| compound | case | functional | remark | log10 θ_eq of the intact molecule at 250 °C, neglecting reactions |
|---|---|---|---|---|
| clean TiN (100) facet | tris(cyclopentadienyl)lanthanum adsorbed on a full inhibitor layer of aniline (bound by aniline → C6H6N* + ½ H2; 4.5 per nm²), less one molecule per cell,, lateral cell area 1.78 nm², under 10 Pa of gas | transition-state theory on rev-vdW-DF2//r2SCAN+rVV10 | not checked against measurements; with estimated vibrations | -6.3 |
| amorphous WO₃ with 4.1 × 10¹⁴ OH/cm² (model of W native oxide) | H2 adsorbed on a full inhibitor layer of trimethoxy(propyl)silane (bound by Si(nPr)(OMe)3 + H* → SiC5H13O2* + CH4O; 2.0 per nm²), lateral cell area 1.46 nm², under 10 Pa of gas | transition-state theory on optB88-vdW//r2SCAN+rVV10 | r2SCAN+rVV10 missed its lab check on layers' densities and losses; one patch of a glass that a learned potential made | -7.4 |